[HSE06 hybrid DFT] Bi1 Sb1 Se1 Te2, Sn on the Sb site (Sn_Sb) in a sheet, sublattice concentration 1/4 (remark: doubtful: a missing or small moment may come from starting with too little spin, or none): total spin magnetic moment of the cell = 0.000 Bohr magnetons, maximum spin magnetic moment on a single atom = 0.000 Bohr magnetons
[optB86b-vdW+U] Cr1 Ga1 O3 [#161], Ge on the Ga site (Ge_Ga), dopant: Ge, 25%: total spin magnetic moment of the cell = 12.95 Bohr magnetons, maximum spin magnetic moment on a single atom = 3.262 Bohr magnetons
[DFT (PBEsol)] α-quartz silica [#154], B on the Si site (B_Si), dopant: B, 16.7%: total spin magnetic moment of the cell = 1 Bohr magnetons, maximum spin magnetic moment on a single atom = 0.223 Bohr magnetons
[DFT (PBEsol)] ordered Cd0.75Zn0.25Se [#156], As on the Se site (As_Se) (site 1 of 4), dopant: As, 25% (remark: doubtful): total spin magnetic moment of the cell = 0.162 Bohr magnetons, maximum spin magnetic moment on a single atom = 0.050 Bohr magnetons
[WC] Hf1 O6 Ru1 Sr2 [#87], F on the O site (F_O) (6-fold site), dopant: F, 16.7%: total spin magnetic moment of the cell = 1 Bohr magnetons, maximum spin magnetic moment on a single atom = 0.649 Bohr magnetons
[r2SCAN+D3(BJ)] ordered Na0.5Li0.5NbBr6 [#7], S on the Br site (S_Br) (site 4 of 12), sublattice concentration 1/24: total spin magnetic moment of the cell = 1 Bohr magnetons, maximum spin magnetic moment on a single atom = 0.341 Bohr magnetons
[DFT (PBEsol)] Cd1 Ga1 In1 O4 [#74], neutral Cd on the In site (Cd_In), simulation box of 28 atoms (remark: doubtful: a missing or small moment may come from starting with too little spin, or none): total spin magnetic moment of the cell = 0.000 Bohr magnetons, maximum spin magnetic moment on a single atom = 0.000 Bohr magnetons
[DFT-LDA] full-Heusler Co2FeSi, Al on the Si site (Al_Si), sublattice concentration 1/8: total spin magnetic moment of the cell = 40.23 Bohr magnetons, maximum spin magnetic moment on a single atom = 2.587 Bohr magnetons
[PW91+U] MnCr2O4 (manganese chromite) [#216], neutral Cr vacancy defect (Vac_Cr), simulation box of 28 atoms: total spin magnetic moment of the cell = 18 Bohr magnetons, maximum spin magnetic moment on a single atom = 4.513 Bohr magnetons
[BLYP] 4H-BaMnO3 [P63/mmc], neutral Ba vacancy (site 2 of 2), 40-atom cell (remark: not the ground state): total spin magnetic moment of the cell = 22 Bohr magnetons, maximum spin magnetic moment on a single atom = 2.551 Bohr magnetons
[DFT (PBE)] LiPF6 (lithium hexafluorophosphate) [#148], Sn on the P site (Sn_P), (0001) biaxial strain ε∥ = +3% (ordered-cell indexing), 1 of 4 sublattice sites: total spin magnetic moment of the cell = 1.001 Bohr magnetons, maximum spin magnetic moment on a single atom = 0.081 Bohr magnetons
[HSE06 hybrid DFT] siderite (iron carbonate), N on the O site (N_O), dopant: N, 4.17%: total spin magnetic moment of the cell = 33 Bohr magnetons, maximum spin magnetic moment on a single atom = 3.658 Bohr magnetons